Calculated properties

Task: estimate the r2SCAN result for GdYO<sub>2</sub> (#166).
Answer: principal EFG component V<sub>zz</sub> at the Gd site -52.5 ×10²¹ V/m², EFG asymmetry (Gd) 0.01, Gd quadrupolar coupling magnitude 1612 MHz, highest nuclear quadrupole resonance frequency of gadolinium 806 MHz, principal EFG component V<sub>zz</sub> at the Y site 10.4 ×10²¹ V/m² and EFG asymmetry (Y) 0.01

Q: What does r2SCAN give for GaAl7N8 (Cm)?
A: The principal EFG component V<sub>zz</sub> at the Ga site is 1.02 ×10²¹ V/m², the EFG asymmetry (Ga) is 0.04, the Ga quadrupolar coupling magnitude is 4.20 MHz and the highest nuclear quadrupole resonance frequency of gallium is 2.10 MHz.

Q: What does r2SCAN+rVV10 give for C<sub>18</sub>H<sub>14</sub>Cl<sub>2</sub>CoN<sub>4</sub> (#7)?
A: The magnetic polarization J is 0.080 T.

Q: What does r2SCAN+rVV10 give for C6H4CaN2O5 (P21/c)?
A: The principal EFG component V<sub>zz</sub> at the Ca site is -1.52 ×10²¹ V/m², the EFG asymmetry (Ca) is 0.94, the Ca quadrupolar coupling magnitude is 1.50 MHz and the highest nuclear quadrupole resonance frequency of calcium is 0.290 MHz.

Task: estimate the r2SCAN result for tetragonal Heusler Rh<sub>2</sub>FeSb.
Answer: unscreened Drude ħω_p 5.27 eV, lowest principal unscreened plasma frequency 4.65 eV, solar absorptance α<sub>s</sub> (opaque) 44 %, daylight transmittance of a 10 nm film 19 % and mean imaginary part of the interband dielectric function from 800 to 2500 nm 23

Q: What does r2SCAN+U give for SrYMn2O6 (Pmn21)?
A: The site-projected magnetic moment of Mn is 3.12 μ_B.

Q: What does r2SCAN give for Mg<sub>3</sub>In<sub>2</sub>Ga<sub>4</sub> (#15)?
A: The avg. Bader vol. (Mg) is 7.1 Å^3, the avg. Bader vol. (In) is 29.7 Å^3 and the avg. Bader vol. (Ga) is 25.5 Å^3.

Task: estimate the r2SCAN result for Zr<sub>4</sub>Ir (#87).
Answer: avg. Bader vol. (Zr) 19.2 Å^3 and avg. Bader vol. (Ir) 27.2 Å^3